First-principles data

- lithium thallium oxide LiTlO₂ (I4₁/amd): PBE calculated direct band gap 1.27 eV
- zinc iron oxide ZnFeO₃ (P-1), double counting: following, kelvin: 600: PBEsol+DMFT at 600 K proportion of states on the magnetic ions at that gap's poorer edge 42 %
- Ca4Zr5Te4O26 (C2): r2SCAN E_form -2.58 eV per atom
- CrB-type GaSc: r2SCAN bulk modulus 83 GPa
- strontium hafnium titanium oxide Sr₂HfTiO₆ (P4/mbm): r2SCAN, harmonic lowest optical phonon frequency ω_opt(Γ) in r2SCAN (< 0 if imaginary) -162 cm^-1, highest Γ-point phonon frequency without LO-TO splitting (r2SCAN) 843 cm^-1, lowest r2SCAN vibrational frequency among modes that double the unit cell (negative for an imaginary mode) -155 cm^-1, max. imag. phonon freq. (r2SCAN, listed as negative, 0 if none) -162 cm^-1, maximum phonon frequency (r2SCAN) 843 cm^-1
- tetragonal tungstia (P4/ncc): r2SCAN+D4 E_form -2.33 eV per atom [expt.: WO3 (monoclinic, P21/c): formation enthalpy = -842.7 kJ/mol (298 K)]
- intermetallic EuPt₂Cd₂ (I4/mmm): r2SCAN bulk modulus 91 GPa
- GeHgNa₂Se₄ (I-4): r2SCAN volume 28.9 Å³/atom
- Na2Ti3Cl8 (R3m): r2SCAN+rVV10 mass per unit volume 2.83 g cm⁻³
- PaZrAs2 (R-3m): r2SCAN maximum local magnetic moment 0.73 μ_B, saturation magnetization 0.00 T, unsigned degree of spin polarisation at EF 0.0 %, energy by which FM order is favored over the best competing order -15.4 meV per magnetic atom
- potassium beryllium oxide K₂Be₂O₃ (I2₁3): HSE06 volume 15.2 Å³/atom
- BrSeW (F-43m): r2SCAN+D4 E_form -0.52 eV per atom
- thorium uranium carbide ThUC₃ (I2₁3): PBE volume 14.4 Å³/atom
- HgTe (P4/mcc): r2SCAN E_form -0.07 eV per atom [expt.: HgTe (F-43m): formation enthalpy = -7.6 kcal/mol (298 K)]
- intermetallic HfMnFe₄ (F-43m): r2SCAN maximum local magnetic moment 3.61 μ_B, saturation magnetization 1.67 T, unsigned degree of spin polarisation at EF 3 %, energy by which FM order is favored over the best competing order 109 meV per magnetic atom
- barium hafnium nitride BaHfN₂ (I-42d): PBE mass per unit volume 7.34 g cm⁻³, cohesive energy 5.98 eV per atom